{"compound": "bare Mo(110) slab", "system": "reaction HfCp(NMe2)3 → Hf(C5H5)(NMe2)2* + NMe2* (HfCp(NMe2)3 = (cyclopentadienyl)tris(dimethylamido)hafnium), simulation cell cross-section 1.12 nm²", "method": "r²SCAN+rVV10", "remark": "crowded by its periodic images", "transition-state Bader charge of the reacting Mo atom [e]": 0.02, "transition-state Bader charge of the reacting Hf atom [e]": 1.96, "transition-state Bader charge of the reacting N atom [e]": -1.20}